Computed values

We ran HSE12 on CaAu$_{6}$Zn$_{6}$ [P6/mmm] and found that its density of states N(E) averaged over approximately E$_{F}$ ± 0.4 eV is 0.277 states/eV per atom.